Simulation summary

r²SCAN predicts that TaW4Cr4 (I4/mmm) (under biaxial strain of +1% in the (001) plane) has a density of states within about 0.2 eV of the Fermi level of 0.495 states/eV per atom, an energy relative to the unstrained cell of 4.464 meV/atom and a mean in-plane stress, positive in tension of 5.056 GPa.
PBEsol+SOC predicts that LaCrC2 (Amm2) (at 4 GPa) (remark: doubtful: the average over energy may be far from the value at the Fermi level itself, and can even change the other way) has a density of states within about 0.2 eV of the Fermi level of 0.389 states/eV per atom.
GGA-PBEsol gives Y2Pd3ZnSi4 (P-4m2) (under biaxial strain of +1% in the (001) plane) a density of states within about 0.2 eV of the Fermi level of 0.293 states/eV per atom, an energy relative to the unstrained cell of 1.296 meV/atom and a mean in-plane stress, positive in tension of 1.262 GPa.
GFN1-xTB (tight binding) gives WNb2S4Se2 (P3m1) (remark: doubtful: it relaxed to a cell whose proportions differ from the given one's by over 8%) a density of states within about 0.2 eV of the Fermi level of 1.004 states/eV per atom.